DFT results

With r²SCAN+D3(BJ), we obtain for tetragonal ordered CdS0.5Se0.5 (space group P-4m2, No. 115) an elastic stiffness coefficient c33 of 69.93 GPa, an elastic stiffness coefficient c44 of 23.15 GPa, a ν (Hill average) of 0.379, an aggregate compressional wave velocity VP of 3.912 km/s, a speed of sound (shear waves, polycrystal) of 1.729 km/s and a Debye temperature derived from elastic moduli of 194.4 K. With PBEsol, we obtain for tetragonal ordered AlAs0.5Sb0.5 (space group P-4m2, No. 115) an elastic stiffness coefficient c33 of 91.85 GPa, an elastic stiffness coefficient c44 of 42.20 GPa, a ν (Hill average) of 0.272, an empirical Vickers hardness estimate of 5.010 GPa, an aggregate compressional wave velocity VP of 5.145 km/s and a speed of sound (shear waves, polycrystal) of 2.880 km/s. With PBEsol, we obtain for Zn3CdSnSiO8 (space group R3m) an elastic stiffness coefficient c33 of 218.1 GPa, an elastic stiffness coefficient c44 of 31.54 GPa, a ν (Hill average) of 0.417, an aggregate compressional wave velocity VP of 5.744 km/s, a speed of sound (shear waves, polycrystal) of 2.166 km/s and a Debye temperature derived from elastic moduli of 327.3 K. Calculations on tetragonal ZrGeO4 (zirconium orthogermanate) (space group I-4m2, No. 119) with PBEsol yield an elastic stiffness coefficient c33 of 259.4 GPa, an elastic stiffness coefficient c44 of 38.73 GPa, a ν (Hill average) of 0.362, an aggregate compressional wave velocity VP of 7.068 km/s, a speed of sound (shear waves, polycrystal) of 3.285 km/s and a Debye temperature derived from elastic moduli of 475.1 K.